When Co<sub>2</sub>RuMgC [P4/mmm, tetragonal] is calculated with PBEsol+DMFT, the largest lasting moment of a d shell in the paramagnet is 0.555 μB and the largest instantaneous moment of a d shell is 1.489 μB.

We ran PBEsol+DMFT on RhIrCa<sub>2</sub>O<sub>6</sub> [C2/m, monoclinic] and found that its largest lasting moment of a d shell in the paramagnet is 0.062 μB, its largest instantaneous moment of a d shell is 1.141 μB and its mass enhancement of the quasiparticles is 1.011.

We ran PBEsol+DMFT on a chlorine substitutional on sulfur (site 4 of 4) in V<sub>2</sub>WTaS<sub>8</sub> [P-6m2, hexagonal] (1/24 substitution) and found that its largest lasting moment of a d shell in the paramagnet is 0.595 μB and its largest instantaneous moment of a d shell is 1.862 μB.

When TiMo3C2N2 [P3m1] is calculated with PBEsol+DMFT, the largest lasting moment of a d shell in the paramagnet is 0.196 μB and the largest instantaneous moment of a d shell is 1.729 μB.

We ran PBEsol+DMFT on V12Ga2NiPd [Fm-3] and found that its largest lasting moment of a d shell in the paramagnet is 0.401 μB, its largest instantaneous moment of a d shell is 1.936 μB and its mass enhancement of the quasiparticles is 1.430.

We ran PBEsol+DMFT on Pt<sub>3</sub>PdSe<sub>8</sub> [R-3, rhombohedral] and found that its largest lasting moment of a d shell in the paramagnet is 0.071 μB, its largest instantaneous moment of a d shell is 0.876 μB and its mass enhancement of the quasiparticles is 1.017.

We ran PBEsol+DMFT on NiFe<sub>7</sub> [P4/mmm, tetragonal] and found that its largest lasting moment of a d shell in the paramagnet is 0.959 μB and its largest instantaneous moment of a d shell is 2.033 μB.

We ran PBEsol+DMFT on TiTa5Al2C4 [P-3m1] and found that its largest lasting moment of a d shell in the paramagnet is 0.021 μB and its largest instantaneous moment of a d shell is 1.518 μB.

We ran PBEsol+DMFT on a silver substitutional on nickel in nickel tantalate (NiTa<sub>2</sub>O<sub>6</sub>) [P4<sub>2</sub>/mnm, tetragonal] (1/4 substitution) and found that its largest lasting moment of a d shell in the paramagnet is 1.862 μB and its largest instantaneous moment of a d shell is 1.902 μB.

When the (111) surface of Rh6Al2B [Fm-3m] (4.5 Å film) is calculated with PBEsol+DMFT, the largest lasting moment of a d shell in the paramagnet is 0.185 μB, the largest instantaneous moment of a d shell is 1.232 μB and the mass enhancement of the quasiparticles is 1.264.

We ran PBEsol+DMFT on BiCo<sub>2</sub>O<sub>6</sub>(11-20) [P-31m, trigonal] (slab thickness = 4.9 Å) and found that its largest lasting moment of a d shell in the paramagnet is 0.933 μB, its largest instantaneous moment of a d shell is 1.734 μB and its mass enhancement of the quasiparticles is 2.547.

We ran PBEsol+DMFT on the (11-20) surface of FeCo2Ni4 [R3m] (3.7 Å film) and found that its largest lasting moment of a d shell in the paramagnet is 2.712 μB and its largest instantaneous moment of a d shell is 2.875 μB.

We ran PBEsol+DMFT on a tin substitutional on manganese in L12 Mn<sub>3</sub>Ge [Pm-3m, cubic] (1/24 substitution) and found that its largest lasting moment of a d shell in the paramagnet is 3.110 μB and its largest instantaneous moment of a d shell is 3.381 μB.

When MgSc2Fe [P4/mmm] is calculated with PBEsol+DMFT, the largest lasting moment of a d shell in the paramagnet is 0.211 μB, the largest instantaneous moment of a d shell is 1.661 μB and the mass enhancement of the quasiparticles is 1.156.

When Rh<sub>4</sub>Cr<sub>3</sub>Mo(100) [I4/mmm, tetragonal] (slab thickness = 5.6 Å) is calculated with PBEsol+DMFT (remark: not the ground state), the largest lasting moment of a d shell in the paramagnet is 3.811 μB and the largest instantaneous moment of a d shell is 4.004 μB.

When MnTi<sub>4</sub>Te<sub>4</sub> [I4/m, tetragonal] is calculated with PBEsol+DMFT, the largest lasting moment of a d shell in the paramagnet is 2.295 μB and the largest instantaneous moment of a d shell is 2.794 μB.

We ran PBEsol+DMFT on Ni<sub>2</sub>PdPtFe<sub>2</sub>(101) [P4/mmm, tetragonal] (slab thickness = 10.2 Å) and found that its largest lasting moment of a d shell in the paramagnet is 2.865 μB and its largest instantaneous moment of a d shell is 2.977 μB.

We ran PBEsol+DMFT on a molybdenum substitutional on indium in B2 InPd (1/16 substitution) and found that its largest lasting moment of a d shell in the paramagnet is 2.671 μB and its largest instantaneous moment of a d shell is 3.101 μB.

When Ni substituting for Bi (site 2 of 2) in GeBi4Te7 [P-3m1] (1 in 12) is calculated with PBEsol+DMFT, the largest lasting moment of a d shell in the paramagnet is 0.431 μB and the largest instantaneous moment of a d shell is 1.006 μB.

When Fe2Pt3Ni3 [I4122] is calculated with PBEsol+DMFT, the largest lasting moment of a d shell in the paramagnet is 2.710 μB and the largest instantaneous moment of a d shell is 2.896 μB.

We ran PBEsol+DMFT on a neutral missing selenium atom (site 1 of 2) in CrRbSe<sub>2</sub> [R3m, rhombohedral] (supercell size: 28 atoms) and found that its largest lasting moment of a d shell in the paramagnet is 3.800 μB and its largest instantaneous moment of a d shell is 3.934 μB.

We ran PBEsol+DMFT on a slab model of the (10-11) surface of SnV (≈8 Å thick, Sn → Ge substitution at the outermost Sn sites) and found that its largest lasting moment of a d shell in the paramagnet is 0.731 μB, its largest instantaneous moment of a d shell is 2.118 μB and its mass enhancement of the quasiparticles is 1.539.

We ran PBEsol+DMFT on vanadium ditelluride (VTe<sub>2</sub>) [P-3m1, trigonal] and found that its largest lasting moment of a d shell in the paramagnet is 1.111 μB and its largest instantaneous moment of a d shell is 2.163 μB.

When Sn<sub>2</sub>Co<sub>2</sub>CuAg<sub>3</sub> [R-3m, rhombohedral] is calculated with PBEsol+DMFT, the largest lasting moment of a d shell in the paramagnet is 0.390 μB and the largest instantaneous moment of a d shell is 1.386 μB.

We ran PBEsol+DMFT on a silver substitutional on palladium in Ni<sub>3</sub>PdPtFe<sub>3</sub> [P4mm, tetragonal] (1/4 substitution) and found that its largest lasting moment of a d shell in the paramagnet is 2.628 μB and its largest instantaneous moment of a d shell is 2.817 μB.

When a neutral missing nickel atom in TaNiSr<sub>2</sub>O<sub>6</sub> [I4/m, tetragonal] (supercell size: 40 atoms) is calculated with PBEsol+DMFT, the largest lasting moment of a d shell in the paramagnet is 0.527 μB and the largest instantaneous moment of a d shell is 1.271 μB.

When V<sub>2</sub>TaN(010) [C2/m, monoclinic] (slab thickness = 6.5 Å) is calculated with PBEsol+DMFT, the largest lasting moment of a d shell in the paramagnet is 0.313 μB, the largest instantaneous moment of a d shell is 1.872 μB and the mass enhancement of the quasiparticles is 1.276.

We ran PBEsol+DMFT on a neutral manganese-on-calcium antisite defect in WMnCa<sub>2</sub>N<sub>4</sub> [Pmn2<sub>1</sub>, orthorhombic] (supercell size: 32 atoms) and found that its largest lasting moment of a d shell in the paramagnet is 4.752 μB and its largest instantaneous moment of a d shell is 4.779 μB.

When CoC<sub>4</sub>N<sub>2</sub>H<sub>8</sub>O<sub>4</sub> [C2/m, monoclinic] is calculated with PBEsol+DMFT, the largest lasting moment of a d shell in the paramagnet is 2.867 μB and the largest instantaneous moment of a d shell is 2.893 μB.

We ran PBEsol+DMFT on Co<sub>3</sub>MnSc<sub>2</sub> [P-3m1, trigonal] and found that its largest lasting moment of a d shell in the paramagnet is 3.413 μB and its largest instantaneous moment of a d shell is 3.599 μB.

When a boron substitutional on carbon (next to 3 V and 3 Zr) in In<sub>2</sub>VZr<sub>3</sub>C<sub>2</sub> [P3m1, trigonal] (1/8 substitution) is calculated with PBEsol+DMFT, the largest lasting moment of a d shell in the paramagnet is 0.544 μB and the largest instantaneous moment of a d shell is 1.936 μB.

When a neutral Sr vacancy in SrRuAgP [P4/nmm] (32-atom cell) is calculated with PBEsol+DMFT, the largest lasting moment of a d shell in the paramagnet is 0.033 μB and the largest instantaneous moment of a d shell is 1.431 μB.